Simulation summary

| formula | symmetry | case | theory | theoretical E_gap [eV] |
|---|---|---|---|---|
| B5NAs2Sb2 | R3m | - | HSE06 hybrid DFT | 0.00 |
| PtHf2S2Se4 | Cm | -1% axial strain in the [001] direction | r2SCAN+D3(BJ) | 0.99 |
| CdCuAgSiSe4 | I-4 | - | PBE0 | 2.05 |
| PdNiPt2Zr4 | Pm | +1.6% (001) biaxial strain, out-of-plane dimension fixed | HSE06 hybrid DFT | 0.00 |
| Ni3Co4Pt | Pmm2 | -1% (010) biaxial strain | PBEsol+DMFT | 0.00 |
| PdHf3 | Pm-3n | - | GGA-PBEsol | 0.00 |
| Ag2CaS2 | P-3m1 | at a pressure of 10 GPa | HSE06 hybrid DFT | 2.08 |
| Cu6PbWSe8 | F-43m | - | CAM-B3LYP | 2.56 |